| compound | space group | theory | lowest optical phonon at the zone centre (negative if imaginary) [cm⁻¹] |
|---|---|---|---|
| hexagonal ZrCuGe | No. 194 | PBEsol | 74.02 |